Task: estimate the HSE06 hybrid DFT result for a neutral interstitial Cu atom in LaAcK$_2$S$_4$ [P2/m, no. 10] (32-site supercell, all Δμ = 0 relative to the elemental phases) (remark: doubtful: it includes the strain energy of another functional's geometry).
Answer: ΔE$_f$ 2.25 eV

Task: estimate the BLYP result for a neutral Ag vacancy in InCu$_4$Ag [F$\bar{4}$3m, no. 216] (24-site supercell, all Δμ = 0 relative to the elemental phases) (remark: doubtful: it includes the strain energy of another functional's geometry).
Answer: ΔE$_f$ 0.18 eV